We ran r2SCAN on the Mo-Mo contact between bcc (110) faces with interfacial N at 7.1 at/nm² (listed from the bottom up, close-packed rows parallel) (remark: an idealized interface) and found that its ⟨q_Bader⟩ of interlayer N is -1.51 e and its closest N-Mo approach is 2.05 Å. When the W-W contact between bcc (110) faces with interfacial N at 3.5 at/nm² (listed from the bottom up, close-packed rows parallel) is calculated with r2SCAN (remark: an idealized interface), the ⟨q_Bader⟩ of interlayer N is -1.50 e and the closest N-W approach is 2.04 Å.